First-principles data

Within r2SCAN, RuPtAg2Al8 (C2) (remark: doubtful: it includes the strain energy of another functional's geometry) is found to have a formation energy of -0.21 eV atom⁻¹.
Within PBE, triclinic Sn₃Si₂GeS₁₂ (P1) is found to have a formation energy of -0.34 eV atom⁻¹.
Ga3AlO6 (R3) was studied in revPBE, where its formation energy equals -1.93 eV atom⁻¹.
Within r2SCAN, orthorhombic Ga₂InPAs₂ (Imm2) is found to have a formation energy of -0.44 eV atom⁻¹.
Within PET-OMAD-S (machine-learned potential), HgGa2As2 (Cmmm) is found to have a formation energy of 0.07 eV atom⁻¹.
tetragonal Sr₂SbTaO₆ (I4/m) was studied in PBE, where its formation energy equals -2.49 eV atom⁻¹.
Experiment gives SnSe (Pnma) a formation enthalpy of -21.5 kcal/mol (298 K). NaCl-type SnSe was studied in MACE-MPA-0 (machine-learned potential) (remark: doubtful: it includes the strain energy of another functional's geometry), where its formation energy equals -0.43 eV atom⁻¹.
ScPS4 (I-4) was studied in PBEsol, where its formation energy equals -0.96 eV atom⁻¹.
Within MACE-MPA-0 (machine-learned potential), rhombohedral InMg₅ (R32) is found to have a formation energy of -0.04 eV atom⁻¹.
Within PBE+U, Ca4Fe7Ni2O17 (P1) is found to have a formation energy of -2.08 eV atom⁻¹.
A nanosheet of ordered PtSe₁.₅S₀.₅ was studied in PBEsol, where its formation energy equals -0.38 eV atom⁻¹.
rhombohedral Bi₂MnSe₄ was studied in rev-vdW-DF2, where its formation energy equals -0.35 eV atom⁻¹.
Measurements on SiC (F-43m) find a formation enthalpy of -66.9 kJ/mol (3C, 300 K). 3C-SiC was studied in PBE, where its formation energy equals -0.24 eV atom⁻¹.
Within PET-OMat-S (machine-learned potential), rhombohedral Ga₂NP (R3m) is found to have a formation energy of -0.21 eV atom⁻¹.
Within PET-OMat-S (machine-learned potential), rhombohedral ordered ZnTe₀.₅Se₀.₅ (R-3m) is found to have a formation energy of -0.27 eV atom⁻¹.
Within RPBE, rhombohedral AuSbTeSe (R3m) (remark: doubtful: it includes the strain energy of another functional's geometry) is found to have a formation energy of 0.04 eV atom⁻¹.